First-principles data

With HSE06, we obtain for an N dangling bond (backed by two Si) with added H near the interface of Si3N4 on Si(001) (0.7 Å into the Si from interface 1) (remark: one site in one model; a lower structure may be missing; this method missed its lab check) a binding energy (positive if bound) relative to interstitial H 4.3 Å into the amorphous Si3N4 (Fermi level at mid-gap of Si) of 1.37 eV and a binding energy (positive if bound) relative to interstitial H 4.3 Å into the amorphous Si3N4 (Fermi level at the CBM of Si) of 1.37 eV.